ordered Sn0.5Si0.5O2(100) (space group I-4, tetragonal), 5.3 Å film by PBEsol -> calculated smallest valence-to-conduction band gap at the same k-point 2.586 eV
monoclinic indium monoselenide, two-dimensional crystal, 2 layers by r2SCAN -> directional harmonic mean hole mass ⟨1/m_h*⟩⁻¹ 2.595 mₑ
Ta2NbSi6(001) (space group C222, orthorhombic), 6.6 Å film by WC -> density of electronic states g(E) within roughly 0.2 eV on either side of the Fermi level 0.822 states/eV per atom
L10 CoNi (space group P4/mmm), (110) surface, 6.9 Å film by LDA -> WF 4.86 eV
Na4CaCS (space group P-6m2, hexagonal), P atom occupying a S lattice site, 1 in 4 by LAK (remark: doubtful: it includes the strain energy of another functional's geometry) -> substitution energy E_sub 2.81 eV
beta-tin nitride(10-10) (space group P63/m, hexagonal), 7.6 Å film by PBE+D3 -> WF 5.69 eV
CaTaO3 (space group R-3m, rhombohedral) by PBEsol -> atomic volume 12.7 Å³ per atom
Si6Ge5Sn (space group P3m1), neutral Sn interstitial, 36-atom cell, from the pure elements by r2SCAN (remark: doubtful: it includes the strain energy of another functional's geometry) -> energy of formation 3.37 eV
TaVO5(010) (space group P21/m, monoclinic), 9.3 Å film by r2SCAN -> EA 5.16 eV
TaW2SnSe3S5 (space group P3m1), neutral Se vacancy (next to 3 W), 48-atom cell, from the pure elements by PET-MAD-S 1.6 (machine-learned potential) (remark: doubtful: it includes the strain energy of another functional's geometry) -> energy of formation 3.96 eV
B11 TiAg (space group P4/nmm), (100) surface, 7.3 Å film by EAM (force field) -> E_surf 1.30 J/m²
BiAs (bismuth arsenide) (space group R3m, rhombohedral), (11-20)-oriented surface, 16.7 Å film by PBEsol -> calculated smallest valence-to-conduction band gap at the same k-point 0.422 eV
TiHfCN (space group P4/mmm, tetragonal) by PBE -> density of electronic states g(E) within roughly 0.2 eV on either side of the Fermi level 0.313 states/eV per atom, mean magnitude of the group velocity on the Fermi surface 6.383 10⁵ m/s, isotropic shear modulus μ (Hill approximation) 189.2 GPa, E_VRH 453.9 GPa, elastic stiffness coefficient c11 475.1 GPa, elastic stiffness coefficient c12 142.4 GPa
CuPt-ordered InAlP2 (space group R3m), Pb substituting for In, 1 in 7 by r2SCAN (remark: doubtful: it includes the strain energy of another functional's geometry) -> substitution energy E_sub 1.91 eV
InAl5N6 (space group Cm, monoclinic), neutral Al monovacancy (site 4 of 5), 36-atom cell by mBJ -> net spin magnetic moment per cell 3 μB, highest spin moment of any atom 0.544 μB
C15 NbCr2 (space group Fd-3m), neutral Nb-on-Cr antisite, 24-atom cell, Cr-rich by PBEsol -> energy of formation 0.83 eV
BaH2 (space group Pnma), (001) surface, 7.8 Å film by PBEsol+D3(BJ) -> calculated band gap 2.62 eV
m-hafnium oxide(010), 7.7 Å film by PET-OMat-S (machine-learned potential) -> E_surf 2.45 J/m²
LiBSiO4 (space group I-4, tetragonal), neutral B antisite on the Si site, 35-atom cell, from the pure elements by PBEsol -> energy of formation 4.07 eV
Cs2O (cesium oxide) (space group R-3m, rhombohedral), (11-20)-oriented surface, 8.5 Å film by PBE+D3(BJ) -> ionization energy 2.04 eV
ScAl2P3 (space group P-6m2), (11-20) surface, 5.4 Å film by PBE -> density of electronic states g(E) within roughly 0.2 eV on either side of the Fermi level 0.362 states/eV per atom
TiO2 (titanium dioxide) (space group Pnma, orthorhombic), (010)-oriented surface, 3.7 Å film by LDA -> EA 4.63 eV; vs experiment: TiO2 (phase not stated): electron affinity 3.9 eV
ferroelectric sodium nitrite(110), 12.1 Å film by r2SCAN -> ionization energy 6.01 eV
Bi2Sb2Se3Te3 (space group R3m, rhombohedral), As atom occupying a Te lattice site (site 2 of 3), 1 in 12 by rVV10 -> substitution energy E_sub 0.80 eV